Computed values

When an In atom (with a share of the trapped electrons; neighbours O at 2.09, 2.15, 2.22 and 2.28 Å; nearest metal In at 2.68 Å; 4.54 Å from the defect) at an O vacancy holding one H (charge -1; as H on metal; the missing O was bonded to 1 In, 1 Ga and 1 Zn; nearest metals Ga at 1.8 Å, Zn at 1.9 Å, In at 2.6 Å, Ga at 2.8 Å and Ga at 3.4 Å) in a-InGaZnO$_4$ (low density, 5.53 g/cc) is calculated with r2SCAN ΔSCF (remark: not checked against measurements; a learned potential made the glass; metals trap two of the electrons, and in HSE06 such forms are almost never as stable as charge +1; without the cell's charged background, about 0.2 eV higher per unit of positive charge), the In 3d core-level binding energy shift relative to the In average in the defect-free film is -0.21 eV.